Crystal; Symmetry; Case; Method; Remark; Result
LaAgMo2O8; I-4, no. 82; valence-band holes; HSE06+SOC; The holes are so heavy that they may hop rather than move in bands, which the calculation assumes; "Seebeck coefficient at 300 K (doping 1e+18 per cm³) 734 μV/K; Seebeck coefficient at 300 K (doping 1e+19 per cm³) 536 μV/K; Seebeck coefficient at 300 K (doping 1e+20 per cm³) 339 μV/K; Seebeck coefficient at 300 K (doping 1e+21 per cm³) 152 μV/K"
BiNi2InO6; R3; -; HSE; -; "electronic permittivity 5.22; refractive index 2.28; birefringence 0.065; reflectance below the gap 0.153; electronic polarisability 16.2 Å³ per formula unit"